DFT results

Task: estimate the r²SCAN+rVV10 result for AgTcO4F in No. 2.
Answer: electron effective mass at 13° from c* 5.5 m_0, me* at 14° from b 8.8 m_0 and effective electron mass at 11° to the a direction 28 m_0

Task: estimate the r²SCAN+rVV10 result for Rb2Hg3UBr6 in No. 12.
Answer: me* along c 9.2 m_0

Task: estimate the r²SCAN+U+rVV10 result for CaFeCl6 in No. 15.
Answer: electron effective mass at 18° from c* 2.7 m_0 and effective electron mass at 18° to the a direction 25 m_0

Q: What does r²SCAN give for RbKBiF6 in No. 163?
A: The mn* parallel to the (001) plane is 9.8 m_0.